When PtCoFe (space group No. 44) is calculated with EAM (force field) (remark: without LO-TO splitting), the top optical phonon is 255 cm-1.

When the (100) surface plane of Pt<sub>2</sub>FeTa (space group No. 139) (5.7 Å film) is calculated with HSE (remark: doubtful: it includes the strain energy of another functional's geometry), the surface energy is 2.6 J/m2.

When a substitutional Ca impurity at the La site in AlZnLa<sub>3</sub>S<sub>7</sub> (space group No. 173) (1 in 12) is calculated with HSE, the calculated widest gap near the Fermi level is 3.290 eV and the calculated gap between filled and empty levels is 0.000 eV.

When Ga<sub>5</sub>AlCu<sub>4</sub>Sc<sub>2</sub> (space group No. 65) is calculated with PET-OMat-S (machine-learned potential), the elastic Debye temperature is 382.3 K.

We ran r²SCAN on Al<sub>6</sub>Ni<sub>4</sub>PtIr (space group No. 1) and found that its density of states within about 0.4 eV of the Fermi level is 0.372 states/eV per atom.

When NiPd<sub>2</sub>Co<sub>2</sub>Fe<sub>5</sub> (space group No. 123) is calculated with SevenNet-l3i5 (machine-learned potential), the energy of formation is -0.1 eV/atom.

When the (100) surface plane of Cu<sub>2</sub>BeBr<sub>4</sub> (space group No. 121) (14.0 Å film) is calculated with sX-LDA, the calculated smallest direct gap is 4.225 eV.

When the (11-20) surface plane of InAuSc (space group No. 187) (7.0 Å film) is calculated with r2SCAN+SOC, the density of states within about 0.2 eV of the Fermi level is 0.658 states/eV per atom.

We ran MACE-MPA-0 (machine-learned potential) on InCdLiTeSe<sub>2</sub> (space group No. 1) and found that its volume is 30 Å³/atom.

We ran r²SCAN on a neutral Sb-on-Sc antisite defect (13-fold site) in CoSc<sub>4</sub>Sb (space group No. 15) (24-atom cell) and found that its largest shift of a host atom is 1.484 Å.

In experiments on undoped Ta2O5 (phase not stated), the band gap is 3.9 eV. When a substitutional Sb impurity at the Ta site in tantalum(V) oxide (space group No. 59) (25% Sb) is calculated with HSEsol, the calculated widest gap near the Fermi level is 2.961 eV and the calculated gap between filled and empty levels is 2.961 eV.

We ran r²SCAN on TiAg<sub>2</sub>Cu<sub>2</sub>Te<sub>4</sub> (space group No. 5) and found that its onset of strong absorption (10 per μm) is 1.538 eV, its reflectance at 589 nm is 43.59 %, its refractive index at 589 nm is 3.601, its extinction coefficient at 589 nm is 2.090, its refractive index at 193 nm is 1.900 and its extinction coefficient at 193 nm is 1.891.

Experimentally, HfSiO4 (amorphous) has a band gap of 6.0 eV. We ran DD-RSH-CAM on hafnon (hafnium orthosilicate) and found that its calculated widest gap near the Fermi level is 9.117 eV and its calculated gap between filled and empty levels is 9.117 eV.

When MnLaSbO<sub>6</sub> (space group No. 149) is calculated with GGA-PBEsol, the elastic constant C44 is 58.82 GPa, the largest spin moment on one atom is 2.511 μB, the Poisson's ratio (Hill average) is 0.329, the longitudinal speed of sound in a polycrystal is 6.218 km/s, the transverse speed of sound in a polycrystal is 3.142 km/s and the elastic Debye temperature is 445.3 K.

When a neutral Co-on-Ti antisite defect in Al<sub>2</sub>Co<sub>2</sub>Ir<sub>2</sub>MnTi (space group No. 115) (32-atom cell) is calculated with r²SCAN, the mean outward shift of the defect site's first shell of neighbours is -0.041 Å and the largest shift of a host atom is 0.068 Å.

We ran SevenNet-0 (machine-learned potential) on Zr2TiSiO8 (space group Pm) and found that its volume is 12 Å³/atom.

We ran GGA-PBEsol on a substitutional Er impurity at the Mo site in powellite (calcium molybdate) (1 in 8) and found that its lattice constant a is 5.242 Å, its lattice constant c is 11.25 Å, its mean distance from the doped site to its 4 nearest neighbours is 2.042 Å and its change in volume per atom is 0.940 %.

When the (11-20) surface of Fe7Co (space group P-6m2) (4.9 Å film) is calculated with HSE (remark: doubtful: it includes the strain energy of another functional's geometry), the surface energy is 3.5 J/m2.

When a sheet of CdSn2I6 (space group C2/m) (1 layer) is calculated with HSE12s, the calculated band gap is 2.6 eV.

We ran LDA on a neutral Te monovacancy (site 1 of 4) in Cd<sub>5</sub>MgTe<sub>6</sub> (space group No. 146) (24-atom cell) and found that its calculated widest gap near the Fermi level is 0.885 eV and its calculated gap between filled and empty levels is 0.885 eV.

We ran GGA-PBEsol on Ga<sub>5</sub>Cu<sub>2</sub>Ba (space group No. 71) and found that its bulk modulus is 69 GPa.

We ran r2SCAN+rVV10 on a substitutional Ag impurity at the Si site in reidite (zirconium orthosilicate) (space group No. 88) (1 in 4) and found that its net spin moment of the cell is 1 μB and its largest spin moment on one atom is 0.291 μB.

We ran HSE12s on the (001) surface plane of Ag<sub>5</sub>Pd<sub>4</sub> (space group No. 139) (4.0 Å film) (remark: doubtful: the k-mesh, or the interpolation on it, may be too coarse) and found that its work function is 4.5 eV.

We ran MGGAC on a (001) surface slab of Bi<sub>4</sub>Pt<sub>2</sub>Rh (about 12 Å thick (on the ordered crystal's own axes), with As for the outermost Bi) and found that its calculated band gap is 0.0 eV.

When a neutral Bi interstitial in NaGeBiTe3 (space group P3m1) (24-atom cell) is calculated with GGA-PBEsol (remark: doubtful: the moment doesn't fit the electron count, so bands are partly filled on this k-mesh), the net spin moment of the cell is 0.532 μB and the largest spin moment on one atom is 0.079 μB.

We ran HSE on a (001) surface slab of silver nickelate (about 7 Å thick (on the ordered crystal's own axes), with Na for the outermost Ag) (remark: doubtful: this k-mesh is coarse for a metal) and found that its work function is 4.2 eV.

We ran PBEsol+DMFT on Pt<sub>2</sub>FeW (space group No. 123) and found that its largest lasting moment of a d shell in the paramagnet is 2.580 μB and its largest instantaneous moment of a d shell is 2.768 μB.

When the (010) surface plane of Al<sub>5</sub>P<sub>4</sub>As (space group No. 8) (5.8 Å film) is calculated with HSE, the surface energy is 1.0 J/m2.

When GaGeO<sub>3</sub> (space group No. 162) is calculated with HSE, the calculated widest gap near the Fermi level is 3.902 eV and the calculated gap between filled and empty levels is 3.902 eV.

We ran r²SCAN on Ba3NiRu2Ir3Sb2As4 (space group P1) and found that its volume is 23 Å³/atom.

When a substitutional Si impurity at the As site in Ir<sub>4</sub>La<sub>2</sub>AsP<sub>3</sub> (space group No. 115) (1 in 4) is calculated with vdW-DF, the density of states within about 0.4 eV of the Fermi level is 0.482 states/eV per atom.

We ran BEEF-vdW on InNi<sub>8</sub> (space group No. 139) (remark: doubtful: it includes the strain energy of another functional's geometry) and found that its energy of formation is 0.0 eV/atom.